Calculated properties

Within r2SCAN ΔSCF on r2SCAN+rVV10 geometries, a surface Zn atom (bonded to 3 O, and to S of the adsorbate; 1.1 Å below the adsorbate-free surface's top heavy atom) beside reacted H2S (split into SH (on Zn) and H (on O)) on ZnO(0001) (wurtzite, hydroxylated, 5.6 bridging OH/nm²) (coverage 0.92 per nm²) (remark: its lab check passed, but had no case like this; the slab has an unscreened polarization field; the slab's own field lowers the top's lines by roughly 0.2 eV against the substrate's; other products may be lower) is found to have a Zn 2p3/2 binding energy shift relative to the substrate peak of 0.39 eV and an initial-state term of ΔEB(Zn 2p3/2) relative to the substrate line of 0.44 eV.

Within HSE06 ΔSCF on r2SCAN+rVV10 geometries, a surface Zn atom (bonded to 4 O; 1.4 Å below the adsorbate-free surface's top heavy atom) beside reacted SiH2I2 (split into H2ISi (on O) and I (on Zn)) on pristine surface of amorphous InGaZnO4 (coverage 0.86 per nm²) (remark: its lab check passed, but had no case like this; one small patch, and a learned potential made the glass; other products may be lower) is found to have a Zn 2p3/2 binding energy shift relative to the substrate peak of 0.16 eV.